Simulation summary

## Pbca-HfO₂ (antipolar orthorhombic polymorph), coherent with the (011) plane of the polar phase at -1% biaxial strain, in its own most stable orientation
r²SCAN results
remark: not checked against measurements
shortest edge of the pseudocubic cell: 5.005 Å
middle edge of the pseudocubic cell: 5.056 Å
longest edge of the pseudocubic cell: 5.194 Å